amorphous InGaZnO4 surface carrying 6.9 × 10¹⁴ OH/cm², band of the O-H stretch of OH bonded to Ga and In (one mode per cell) at the reacting site after the step O-H* + O-SiH2(NEt2)* → (O)2SiH2* + HNEt2 (earlier: SiH2(NEt2)2 binds at O-H and loses NEt2 as HNEt2), 1.2 nm² cell by GGA-PBEsol (remark: not checked against measurements; one small patch, and a learned potential made the glass; the product may have lower forms; rough, from few k-points) → IR intensity per cell summed over both in-plane directions 45 km/mol
rock-salt magnesium oxide, Cr_{i} diffusion, path: the lowest for long-range travel, charge +1 by HSE (remark: the supercell may bias an open shell's anisotropy; not checked against measurements) → strain derivative of the migration barrier for biaxial strain in the (001) plane (tensile positive), minimum over orientations -294 meV/%, dE_m/dε for in-plane biaxial strain, (001) plane (ε > 0 in tension, max. over orientations) 135 meV/%, min. dE_m/dε over orientations (uniaxial stress ∥ [110], tensile ε > 0) -170 meV/%, upper limit over orientations of the slope of hopping barrier versus tensile strain, uniaxial loading along [110] 64 meV/%
zinc-blende gallium arsenide, Zn_{Ga}–Va_{As} center, net spin 1 μB at charge -1 and 0 μB at charge -2 by DD-r2SCAN (remark: one charge is never the lowest (negative U)) → charge-state transition level (2-/-) referenced to the VBM 1.09 eV, charge-state transition level (2-/-) under the CBM 0.26 eV
4H-silicon carbide (space group P6_3mc), P_{C}–Va_{C} center, on the hexagonal site of C and the hexagonal site of C, net spin 1 μB at charge 0 and 0 μB at charge -1 by r²SCAN (remark: one charge is never the lowest (negative U); the carrier changes its orbital on the way; such barriers missed their lab check, and real ones can be far lower) → ΔEb for electron capture, q = 0 (classical, from potential energy curves along the configuration coordinate) 0.01 eV, non-radiative electron-capture barrier by Marcus theory, starting from charge state 0 0.02 eV, Marcus barrier for hole capture in charge state -1 0.56 eV